Calculated properties

Formula, Space group, Functional, Remark, Heat of formation [eV per atom]
Zn6SSe5, "Cm, monoclinic", PBE, -, -0.72
CuSnO2, P4mm, MACE-MPA-0 (machine-learned potential), doubtful: it includes the strain energy of another functional's geometry, -0.95
ScInO3, "R32, rhombohedral", SevenNet-l3i5 (machine-learned potential), -, -2.53
AlB5As6, Amm2, PBE+D3(BJ), -, 0.50
Ga2PAs, "Pmn21, orthorhombic", PET-OMat-S (machine-learned potential), -, -0.36
Zr3GeO8, "Cm, monoclinic", PBE, doubtful: it includes the strain energy of another functional's geometry, -2.91
Ni2RuGe, "Fm-3m, cubic", PBEsol, doubtful: it includes the strain energy of another functional's geometry, 0.09
TiSiN2O, "Cc, monoclinic", SevenNet-l3i5 (machine-learned potential), -, -1.75